{"formula": "CsKMoBr6", "sg": "F-43m, No. 216", "case": "in the unit cell of CsKUBr6", "xc": "DFT-r2SCAN", "magnetic moment per atom [Bohr magnetons per atom]": 0.22}
{"formula": "Cu3AgIn5", "sg": "I-4m2, No. 119", "xc": "DFT-PBEsol", "volume [Å3/atom]": 19.8}
{"formula": "BaCu2TiS4", "sg": "I222, No. 23", "xc": "DFT-HSE06", "calculated VBM–CBM gap [eV]": 1.73}
{"formula": "Hf4ZrS8Te2", "sg": "C2/m, No. 12", "case": "2 GPa", "xc": "SCAN+rVV10", "calculated VBM–CBM gap [eV]": 0.00}
{"formula": "Rb3TeO3F3", "sg": "R3, No. 146", "xc": "SevenNet-l3i5 (machine-learned potential)", "bulk elastic modulus [GPa]": 30}
{"formula": "C10H24Cu2N4O8", "sg": "P-1, No. 2", "xc": "rVV10", "remark": "not the ground state; doubtful", "orientationally averaged effective hole mass (harmonic average) [m_0]": 3.467}
{"formula": "TbRu4Au", "sg": "F-43m, No. 216", "xc": "SevenNet-0 (machine-learned potential)", "volume [Å3/atom]": 17.0}
{"formula": "GeHfS2Te2", "sg": "P-3m1, No. 164", "xc": "DFT (LDA)", "electronic density of states near the Fermi level (within about 0.2 eV) [states/eV per atom]": 0.310}
{"formula": "SnBe3S3Se", "sg": "Pmm2, No. 25", "xc": "DFT-HSE06", "volume [Å3/atom]": 18.4}
{"formula": "In2WO6", "sg": "C2/m, No. 12", "xc": "DFT-PBEsol", "enthalpy of formation [eV per atom]": -1.80}
{"formula": "Ta3TiW2C3", "sg": "P3m1, No. 156", "xc": "MACE-MPA-0 (machine-learned potential)", "remark": "doubtful: the cell is unstable against strain in DFT", "elastic constant C44 [GPa]": 60.67, "ν_VRH": 0.332, "longitudinal sound velocity vl (polycrystalline) [km/s]": 5.248, "transverse wave speed cT in a polycrystalline solid [km/s]": 2.632, "Debye temperature from elastic constants [K]": 372.0}
{"formula": "Pb5Se5Te", "sg": "C2/m", "xc": "DFT-PBEsol", "volume [Å3/atom]": 30.0}
{"formula": "W2Mo2Se3Te5", "sg": "Cm, No. 8", "case": "2 GPa", "xc": "mTASK", "orientationally averaged effective hole mass (harmonic average) [m_0]": 1.009}
{"formula": "SrCuAs", "sg": "I41md", "xc": "r2SCAN+SOC", "calculated VBM–CBM gap [eV]": 0.16}
{"formula": "Co7Ni2Cu", "sg": "P3m1, No. 156", "xc": "EAM (force field)", "volume [Å3/atom]": 11.2}
{"formula": "magnesium boron nitride (Mg3BN3)", "sg": "P4/mmm, No. 123", "case": "-0.75% biaxial strain parallel to (100)", "xc": "PET-MAD-S 1.6 (machine-learned potential)", "elastic strain energy [meV per atom]": 1.203, "average of the two in-plane principal stresses (tension taken as positive) [GPa]": -2.440}
{"formula": "Sn2SiGe2", "sg": "R3m, No. 160", "case": "+1.2% biaxial strain parallel to (0001)", "xc": "SevenNet-0 (machine-learned potential)", "elastic strain energy [meV per atom]": 1.394, "average of the two in-plane principal stresses (tension taken as positive) [GPa]": 0.699}
{"formula": "fcc Ar", "sg": "Fm-3m", "xc": "DFT-r2SCAN", "remark": "doubtful", "orientationally averaged effective hole mass (harmonic average) [m_0]": 3.552}
{"formula": "Ge2Bi2S5", "sg": "P-3m1", "case": "+2.4% biaxial strain in the (0001) plane", "xc": "rev-vdW-DF2", "volume [Å3/atom]": 23.9}
{"formula": "CaLa3Pt2Si2", "sg": "P-1, No. 2", "xc": "DFT-PBEsol", "electronic density of states near the Fermi level (within about 0.4 eV) [states/eV per atom]": 0.771, "energy difference ΔE with respect to the Pm ordered configuration [meV per atom]": 3.142}
{"formula": "Ni7AlGe2", "sg": "I4/mmm, No. 139", "case": "-0.75% biaxial strain parallel to (001)", "xc": "DFT-PBEsol", "electronic density of states near the Fermi level (within about 0.2 eV) [states/eV per atom]": 0.500, "elastic strain energy [meV per atom]": 0.787, "average of the two in-plane principal stresses (tension taken as positive) [GPa]": -1.090}
{"formula": "NdBiSbO4Br", "sg": "I4/mmm, No. 139", "xc": "DFT-PBEsol", "calculated VBM–CBM gap [eV]": 0.00}
{"formula": "Au2SnSb", "sg": "R-3m, No. 166", "xc": "DFT-r2SCAN", "volume [Å3/atom]": 23.1}
{"formula": "NaPbSeF", "sg": "P4/nmm, No. 129", "xc": "DFT-PBEsol", "volume [Å3/atom]": 21.0}
{"formula": "Ti4PbC2Se", "sg": "P-6m2, No. 187", "xc": "optB86b-vdW", "electronic density of states near the Fermi level (within about 0.2 eV) [states/eV per atom]": 0.480}
{"formula": "Cr6AlSi", "sg": "P4/mmm", "xc": "PET-OMat-S (machine-learned potential)", "elastic constant C44 [GPa]": 117.6, "ν_VRH": 0.212, "longitudinal sound velocity vl (polycrystalline) [km/s]": 6.946, "transverse wave speed cT in a polycrystalline solid [km/s]": 4.198, "Debye temperature from elastic constants [K]": 595.9}
{"formula": "Ga2Al4P3As3", "sg": "P3m1, No. 156", "xc": "MACE-MPA-0 (machine-learned potential)", "enthalpy of formation [eV per atom]": -0.49}
{"formula": "Mg4NiO5", "sg": "C2/m, No. 12", "case": "magnetic configuration: parallel", "xc": "PBEsol+U", "maximum site-projected spin moment [μB]": 1.656}
{"formula": "MnPd3Ni12", "sg": "P4/mmm", "xc": "DFT-r2SCAN", "magnetic moment per atom [Bohr magnetons per atom]": 0.85}
{"formula": "BaYSe2H", "sg": "P4/mmm, No. 123", "xc": "mBEEF", "calculated VBM–CBM gap [eV]": 2.27}
{"formula": "RhNi6Cu5", "sg": "Immm, No. 71", "xc": "DFT-r2SCAN", "magnetic moment per atom [Bohr magnetons per atom]": 0.30}
{"formula": "Sr2NH", "sg": "Fd-3m", "xc": "vdW-DF-cx", "remark": "doubtful: it includes the strain energy of another functional's geometry", "enthalpy of formation [eV per atom]": -0.97}